DFT results

Crystal  Symmetry  Case  Method  Remark  Result
Al4PN2Sb  P-4m2  -  DFT-LDA  -  lowest optical phonon at the zone centre (negative if imaginary) 81.05 cm⁻¹
NaHg2GaTe4  I-42m, no. 121  -  DFT (r2SCAN)  -  density 5.977 g/cm³; mean distance to the nearest neighbour 2.734 Å; lattice constant a 6.784 Å; lattice constant c 12.12 Å; mean distance from the Na site to its 4 nearest neighbours 3.015 Å
GaInAl2O6  P-3m1, no. 164  on the lattice of ScInAl2O6  hybrid DFT (HSE06)  -  calculated band gap 4.07 eV
AuInSe4  C2/m, no. 12  -  DFT (r2SCAN)  without LO-TO splitting  highest zone-center phonon frequency 229 cm-1
half-Heusler NbIrSn  -  -1.6% biaxial strain in the (001) plane  DFT (r2SCAN)  -  volume 19.6 Å³/atom
Ti3Ir2NiSi3  P-62m, no. 189  -  DFT (r2SCAN)  -  calculated band gap 0.00 eV
SnPt2S4Se2  P3m1, no. 156  -  r2SCAN+rVV10  doubtful: it includes the strain energy of another functional's geometry  formation energy -0.48 eV/atom
WNi6Zn  P4/mmm, no. 123  -  DFT (PBEsol)  without LO-TO splitting  highest zone-center phonon frequency 284 cm-1
W3Hg  Pm-3n, no. 223  -  hybrid DFT (HSE06)  -  formation energy 0.63 eV/atom
SrAuGa2Sn  Imm2, no. 44  -  SevenNet-l3i5 (machine-learned potential)  -  shear modulus (Hill average) 11.82 GPa; Young's modulus (Hill average) 33.04 GPa; Poisson's ratio (Hill average) 0.397; longitudinal speed of sound in a polycrystal 3.033 km/s; transverse speed of sound in a polycrystal 1.252 km/s; elastic Debye temperature 146.4 K
Nb4AsP3  Pmm2, no. 25  -4.5% biaxial strain in the (001) plane, other dimensions held  DFT (PBEsol)  -  density of states within about 0.2 eV of the Fermi level 0.184 states/eV per atom; energy relative to the unstrained cell 112.1 meV/atom; mean in-plane stress, positive in tension -27.55 GPa
MoRh2Zn  I4/mmm, no. 139  -  PBEsol+DMFT  -  calculated band gap 0.00 eV
Al3AsSb2  P3m1, no. 156  -2.4% biaxial strain in the (0001) plane  PET-MAD-S 1.6 (machine-learned potential)  -  volume 26.3 Å³/atom
YAg4Zn2  I4/mmm  -  GAM  -  formation energy -0.04 eV/atom
Pt6AuAs  Fm-3m  on the lattice of Pt6AuSb  hybrid DFT (HSE06)  without LO-TO splitting  highest zone-center phonon frequency 179 cm-1
Li2ThGeSe4  P2/m, no. 10  -  r2SCAN+SOC  -  mean electron effective mass 0.74 m_e
orthorhombic LaInO3  Pnma  -1.5% uniaxial strain along [100]  r2SCAN0  -  calculated smallest direct gap 5.652 eV; energy relative to the unstrained cell 1.669 meV/atom; uniaxial stress, positive in tension -2.568 GPa
RuPt2Cd  P4/mmm, no. 123  -  DFT (r2SCAN)  -  resistivity times mean free path, ρλ (in the basal plane) 7.117 10⁻¹⁶ Ω m²; resistivity times mean free path, ρλ (along c) 27.92 10⁻¹⁶ Ω m²
hcp Co  P63/mmc  -1% uniaxial strain along [1-100]  DFT (r2SCAN)  doubtful: the result may have an error that comes from the set-up or the analysis  lowest optical phonon at the zone centre (negative if imaginary) -271.0 cm⁻¹
Ti2RuSi2  Immm, no. 71  +1.6% biaxial strain in the (001) plane, other dimensions held  PET-OMat-S (machine-learned potential)  -  energy relative to the unstrained cell 10.73 meV/atom; mean in-plane stress, positive in tension 6.854 GPa
HgSO4  Pmn21  -  mBJ  -  calculated smallest direct gap 4.142 eV
HfNb3AuIn  P1, no. 1  -  DFT (PBEsol)  -  volume 18.4 Å³/atom
In2Ga3BSb6  Pmm2  -  DFT (PBEsol)  -  transverse speed of sound in a polycrystal 2.140 km/s; elastic Debye temperature 232.8 K
Al2Ga2PAs2Sb  P1, no. 1  -  DFT (PBEsol)  -  mean electron effective mass 0.12 m_e